Calculated properties

Formula	System	Theory	Remark	Reaction energy for separately adsorbed reactants and products [eV]
elementary step CH4* → CH3* + H* on RhAl(110) (Al/Rh termination) precovered with 7.9 CH3 nm⁻²	supercell area of 1.01 nm²	rev-vdW-DF2	not checked against measurements	1.46